compound & system & method & remark & result \\
\hline
sulfur-doped InAs (F-43m) with a dopant concentration of 5.6×10²⁰ atoms/cm³ (3.12% of the arsenic replaced) & without spin-orbit coupling, r2SCAN+rVV10 cell size and shape kept as before doping, periodically spaced neutral dopants & HSE06 on r2SCAN geometries & not checked against measurements; the sampled k-points may miss some valleys & Fermi level above the conduction band edge (undoped host with as many electrons in jellium) 1.378 eV \\
ZnO (P63mc) with Ga on 2.78% of the Zn sites (1.2×10²¹ cm⁻³) & periodic array of neutral dopants, at the undoped r2SCAN lattice, no spin-orbit coupling & TASK on r2SCAN geometries & not checked against measurements & Fermi level above the conduction band edge (undoped host with as many electrons in jellium) 1.150 eV \\
heavily Ga-doped ZnO (P6₃mc) at a doping level of 5.9×10²⁰ cm⁻³ (1.39% of Zn replaced) & periodic charge-neutral doping, pristine r2SCAN lattice constants, SOC not included & TASK on r2SCAN geometries & not checked against measurements & Fermi level above the conduction band edge (undoped host with as many electrons in rigid bands) 0.789 eV; density of states at the Fermi level (undoped host with as many electrons in rigid bands) 1.4e+21 per eV per cm³ \\
InGaZnO₄ (R3m) doped with zirconium to 7.7×10²⁰ atoms/cm³ (6.25% of the zinc sites) & periodically doped crystal, Ga and Zn segregated by layer, neutral dopants, cell held at the pristine r2SCAN size and shape, no spin-orbit interaction & r2SCAN & not checked against measurements & Fermi level above the conduction band edge 1.397 eV \\
SiC (polytype 3C, space group F-43m, dopant P, C-site dopant occupancy 3.12%, concentration 1.5×10²¹ cm⁻³) & periodic charge-neutral doping, pristine r2SCAN lattice constants, SOC not included & HSE06 on r2SCAN geometries & not checked against measurements & Fermi level above the conduction band edge (undoped host with as many electrons in jellium) 0.668 eV \\
SiC (polytype 3C, space group F-43m, dopant N, C-site dopant occupancy 3.12%, concentration 1.5×10²¹ cm⁻³) & periodic charge-neutral doping, pristine r2SCAN lattice constants, SOC not included & HSE06 on r2SCAN geometries & not checked against measurements & Fermi level above the conduction band edge (undoped host with as many electrons in jellium) 0.668 eV \\
InGaZnO₄ (space group R3m) doped with 3.1×10²¹ cm⁻³ Ge on 25% of the Ga sites & periodically doped crystal, Ga and Zn segregated by layer, neutral dopants, cell held at the pristine r2SCAN size and shape, no spin-orbit interaction & HSE06 on r2SCAN geometries & not checked against measurements & Fermi level above the conduction band edge (undoped host with as many electrons in rigid bands) 2.006 eV; density of states at the Fermi level (undoped host with as many electrons in rigid bands) 3.2e+21 per eV per cm³ \\
β-Ga₂O₃ (C2/m) with substitutional Sn_Ga at a concentration of 3.2×10²¹ cm⁻³ (8.33% of Ga sites) & neutral dopants periodically arranged on Cs sites with 6-fold oxygen coordination, undoped lattice constants from r2SCAN, SOC omitted & LAK on r2SCAN geometries & not checked against measurements & Fermi level above the conduction band edge (undoped host with as many electrons in rigid bands) 1.880 eV; density of states at the Fermi level (undoped host with as many electrons in rigid bands) 3.6e+21 per eV per cm³ \\
SiGe:Sb (F-43m, [Sb] = 1.5×10²¹ cm⁻³, 6.25% of the Ge sublattice) & ordered alloy, periodically repeated neutral dopants, lattice constants fixed at the undoped r2SCAN values, no SOC & r2SCAN & not checked against measurements & Fermi level above the conduction band edge (undoped host with as many electrons in rigid bands) 0.359 eV; density of states at the Fermi level (undoped host with as many electrons in rigid bands) 6.9e+21 per eV per cm³ \\
β-Ga2O3 (C2/m) with Ge on 4.17% of the Ga sites (1.6×10²¹ cm⁻³) & periodic array of neutral dopants, site beside 4 O, at the undoped r2SCAN lattice, site symmetry m, no spin-orbit coupling & r2SCAN & not checked against measurements; another form is close in energy, and other methods may prefer it & Fermi level above the conduction band edge (undoped host with as many electrons in rigid bands) 1.358 eV; density of states at the Fermi level (undoped host with as many electrons in rigid bands) 2.3e+21 per eV per cm³ \\
bismuth-doped SiGe (F-43m) with a dopant concentration of 2.2×10²⁰ atoms/cm³ (0.926% of the silicon replaced) & ordered alloy, periodically repeated neutral dopants, lattice constants fixed at the undoped r2SCAN values, no SOC & r2SCAN & not checked against measurements & Fermi level above the conduction band edge (undoped host with as many electrons in jellium) 0.105 eV \\
4H polytype of SiC (P6₃mc) in which arsenic occupies 0.781% of the carbon sites (3.8×10²⁰ dopants per cm³) & periodic supercell, dopant charge state q = 0, h site next to 4 Si, undoped r2SCAN cell parameters, site point group 3m, SOC not included & LAK on r2SCAN geometries & not checked against measurements; another form is close in energy, and other methods may prefer it & Fermi level above the conduction band edge (undoped host with as many electrons in rigid bands) 0.207 eV; density of states at the Fermi level (undoped host with as many electrons in rigid bands) 4e+21 per eV per cm³ \\